Computed values

Task: estimate the HSE06 result for La2AgCuW4O16 (space group P1).
Answer: V/N 13.8 Å^3/atom

Task: estimate the r2SCAN+rVV10 result for CaGe (space group Cmcm).
Answer: V/N 24.3 Å^3/atom

Q: What does HSE06 give for BaCa(CO3)2 (space group P321)?
A: The theoretical lowest direct bandgap is 6.10 eV.

Q: What does r2SCAN give for Sm3Ir (space group Pnma) (remark: 4f moments left out)?
A: The total magnetic moment per atom is 0.08 Bohr magnetons per atom.